First-principles data

Y2Bi4O9 [C2/m, No. 12] by MACE-MPA-0 (machine-learned potential) → lowest optical phonon frequency at Γ (imaginary shown as negative) -59.34 1/cm
URhGa5 [P4/mmm, No. 123], +0.8% [100] uniaxial strain by DFT-PBEsol → lowest optical phonon frequency at Γ (imaginary shown as negative) 99.89 1/cm
USn [R-3m, No. 166], +0.8% [0001] uniaxial strain by MACE-MPA-0 (machine-learned potential) → lowest optical phonon frequency at Γ (imaginary shown as negative) 70.90 1/cm
zirconium tritelluride (ZrTe3) [P4/nmm, No. 129] by MACE-MPA-0 (machine-learned potential) → lowest optical phonon frequency at Γ (imaginary shown as negative) 16.08 1/cm
Ti3Pt2Cu2Al [Pmm2, No. 25] by EAM (force field) → lowest optical phonon frequency at Γ (imaginary shown as negative) -39.02 1/cm
layered lithium chromium oxide [R-3m, No. 166], ε = +1.6% along [0001], all other strain components zero by MACE-MPA-0 (machine-learned potential) (remark: not the ground state) → lowest optical phonon frequency at Γ (imaginary shown as negative) 135.9 1/cm
Co3FeNi4 [Cm, No. 8] by EAM (force field) → lowest optical phonon frequency at Γ (imaginary shown as negative) 92.37 1/cm
Pb3S2Te [Immm, No. 71] by PET-OMAD-S (machine-learned potential) → lowest optical phonon frequency at Γ (imaginary shown as negative) -44.82 1/cm
Ni2CuAl4 [C2/m] by PET-OMat-S (machine-learned potential) → lowest optical phonon frequency at Γ (imaginary shown as negative) 116.9 1/cm
La2Hf2O5Se2 [I4/mmm, No. 139] by DFT-PBEsol → lowest optical phonon frequency at Γ (imaginary shown as negative) 44.63 1/cm
Nb5Cr [P4/mmm, No. 123] by MACE-MPA-0 (machine-learned potential) → lowest optical phonon frequency at Γ (imaginary shown as negative) 46.80 1/cm
BaIn3 [Pm-3m, No. 221] by DFT-r2SCAN → lowest optical phonon frequency at Γ (imaginary shown as negative) 24.64 1/cm
ordered In0.4Ga0.6Sb [Cm, No. 8] by PET-OMat-S (machine-learned potential) → lowest optical phonon frequency at Γ (imaginary shown as negative) 37.10 1/cm
L12 titanium trialuminide [Pm-3m, No. 221] by DFT-PBEsol → lowest optical phonon frequency at Γ (imaginary shown as negative) 262.7 1/cm
Ni5Ag2Sn [I4/mmm, No. 139] by SevenNet-0 (machine-learned potential) → lowest optical phonon frequency at Γ (imaginary shown as negative) 77.11 1/cm
Sc2BiSbO8 [Cmmm, No. 65] by SevenNet-0 (machine-learned potential) → lowest optical phonon frequency at Γ (imaginary shown as negative) 99.33 1/cm
Pb2Ti2O5 [P4/mmm] by SevenNet-l3i5 (machine-learned potential) → lowest optical phonon frequency at Γ (imaginary shown as negative) -95.58 1/cm
Au2PbSb [P4/mmm, No. 123] by DFT-PBEsol → lowest optical phonon frequency at Γ (imaginary shown as negative) 26.07 1/cm
Sr2CuAuIn4 [Amm2] by MACE-MPA-0 (machine-learned potential) → lowest optical phonon frequency at Γ (imaginary shown as negative) 51.56 1/cm
Nb2V2Cr6CoNi [P2/m] by MACE-MPA-0 (machine-learned potential) → lowest optical phonon frequency at Γ (imaginary shown as negative) 81.16 1/cm
Zr2FeSi3 [P63/mmc, No. 194] by DFT-r2SCAN → lowest optical phonon frequency at Γ (imaginary shown as negative) 138.4 1/cm
Ti2WCu6 [P6/mmm] by EAM (force field) → lowest optical phonon frequency at Γ (imaginary shown as negative) -46.17 1/cm
Ag2AlGaTe4 [Pc, No. 7] by PET-OMat-S (machine-learned potential) → lowest optical phonon frequency at Γ (imaginary shown as negative) 27.56 1/cm
CdNi2Al [P4/mmm, No. 123] by DFT-HSE06 → lowest optical phonon frequency at Γ (imaginary shown as negative) 116.7 1/cm
ThFe2Si2 [I4/mmm], -2.4% uniaxial strain along [100] by PET-OMat-S (machine-learned potential) → lowest optical phonon frequency at Γ (imaginary shown as negative) 129.8 1/cm
Co3AgAl3 [I4mm, No. 107] by PET-OMat-S (machine-learned potential) → lowest optical phonon frequency at Γ (imaginary shown as negative) 45.82 1/cm
rorisite (CaFCl) [P4/nmm, No. 129], +2.4% (001) biaxial strain by DFT-r2SCAN → lowest optical phonon frequency at Γ (imaginary shown as negative) 127.7 1/cm
BaSrSe2O8 [P-3m1, No. 164] by DFT-PBEsol → lowest optical phonon frequency at Γ (imaginary shown as negative) -46.63 1/cm
PtAl5 [P-3m1, No. 164] by EAM (force field) (remark: doubtful: it relaxed to a cell whose proportions differ from the given one's by over 8%) → lowest optical phonon frequency at Γ (imaginary shown as negative) 53.37 1/cm
YNbIr2Sb2 [Pmn21, No. 31] by PET-MAD-S 1.6 (machine-learned potential) → lowest optical phonon frequency at Γ (imaginary shown as negative) 56.99 1/cm
Ti3TaCoAl5 [P4mm, No. 99] by EAM (force field) (remark: doubtful: it relaxed to a cell whose proportions differ from the given one's by over 8%) → lowest optical phonon frequency at Γ (imaginary shown as negative) 32.50 1/cm
PdNiAuIn [Pmmm, No. 47] by PET-OMat-S (machine-learned potential) → lowest optical phonon frequency at Γ (imaginary shown as negative) 80.39 1/cm